Simulation summary

1. InGaZnO$_{4}$ (space group No. 10), O self-interstitial next to an O self-interstitial (O$_{i}$–O$_{i}$), cation-ordered structure, total magnetic moment 1 μB for q = -1 and 0 μB for q = -2: r2SCAN (remark: one charge is never the lowest (negative U); the pair isn't bound at some charges; such barriers missed their lab check, and real ones can be far lower) electron capture barrier E$_{b}$ (classical, CCD, initial charge state q = -1) 0.06 eV, electron capture barrier from Marcus theory (initial charge state -1) 0.03 eV, Marcus-theory energy barrier to hole capture, initial charge -2 0.03 eV
2. Si-I, interstitial O atom next to a substitutional In atom (O$_{i}$–In$_{Si}$), net magnetization 1 μB (q = 0), 0 μB (q = -1): r2SCAN (remark: the pair isn't bound at some charges; one vibration describes it poorly; from an extrapolated curve; such barriers missed their lab check, and real ones can be far lower) electron capture barrier E$_{b}$ (classical, CCD, initial charge state q = 0) 2.23 eV, electron capture barrier from Marcus theory (initial charge state 0) 0.14 eV, classical hole capture barrier at charge -1 from the configuration coordinate diagram 0.00 eV, Marcus-theory energy barrier to hole capture, initial charge -1 0.00 eV
3. baddeleyite-type HfO$_{2}$, N on the O site next to N on the O site (N$_{O}$–N$_{O}$), at O sites with 4 Hf neighbors (average 2.20 Å) and 4 Hf neighbors (average 2.20 Å), spin moment 1 μB in the -1 charge state and 0 μB in the -2 charge state, with the -2 charge state in a metastable structure: HISS (remark: one charge is never the lowest (negative U); the pair isn't bound at some charges; the host also self-traps holes; from an extrapolated curve; such barriers missed their lab check, and real ones can be far lower) classical hole capture barrier at charge -2 from the configuration coordinate diagram 0.65 eV
4. wurtzite AlN (space group P63mc), Re on Al's site, net spin 1 μB at charge +3 and 2 μB at charge +2: HISS (remark: such barriers missed their lab check, and real ones can be far lower) classical hole capture barrier at charge +2 from the configuration coordinate diagram 0.00 eV, Marcus-theory energy barrier to hole capture, initial charge +2 0.00 eV